* freestanding (001)-oriented Hf0.5Zr0.5O2 thin film 6 cation layers thick, cut from the ferroelectric orthorhombic Pca2_1 phase, polar axis c, Hf and Zr in alternate planes, with 1 × (Cl⁻ added on the positive face and H⁺ added on the negative face) per 26 Å² cell: r2SCAN+rVV10 (remark: not checked against measurements) cation layer 1–2 spacing (numbering from the +P face) 2.362 Å, cation layer 2–3 spacing (numbering from the +P face) 2.500 Å, cation layer 3–4 spacing (numbering from the +P face) 2.511 Å, cation layer 4–5 spacing (numbering from the +P face) 2.539 Å, cation layer 5–6 spacing (numbering from the +P face) 2.498 Å
* unsupported (001) nanosheet comprising 6 cationic layers of m-HfO2 (P21/c), bare: r2SCAN+rVV10 (remark: not checked against measurements) out-of-plane distance between metal-ion layers 1 and 2, numbered from each free surface and averaged over the two 2.631 Å, out-of-plane distance between metal-ion layers 2 and 3, numbered from each free surface and averaged over the two 2.623 Å, out-of-plane distance between metal-ion layers 3 and 4, numbered from each free surface and averaged over the two 2.618 Å
* freestanding (110)-oriented ZrO2 thin film 8 cation layers thick, cut from the ferroelectric orthorhombic Pca2_1 phase, polar axis c, at -3% biaxial strain, bare: r2SCAN+rVV10 (remark: not checked against measurements; it may have no barrier to the lower form; only metastable) cation sublattice layer spacing L1–L2 (L1 at the face with the higher vacuum level E_vac) 1.618 Å, cation sublattice layer spacing L2–L3 (L1 at the face with the higher vacuum level E_vac) 2.020 Å, cation sublattice layer spacing L3–L4 (L1 at the face with the higher vacuum level E_vac) 1.783 Å, cation sublattice layer spacing L4–L5 (L1 at the face with the higher vacuum level E_vac) 2.038 Å, cation sublattice layer spacing L5–L6 (L1 at the face with the higher vacuum level E_vac) 1.653 Å, cation sublattice layer spacing L6–L7 (L1 at the face with the higher vacuum level E_vac) 2.180 Å
* 6-cation-layer free-standing (10-10) slab of hexagonal wurtzite GaN (P63mc), at +2% biaxial strain, bare: r2SCAN+rVV10 (remark: not checked against measurements) out-of-plane distance between metal-ion layers 1 and 2, numbered from each free surface and averaged over the two 2.667 Å, out-of-plane distance between metal-ion layers 2 and 3, numbered from each free surface and averaged over the two 2.690 Å, out-of-plane distance between metal-ion layers 3 and 4, numbered from each free surface and averaged over the two 2.712 Å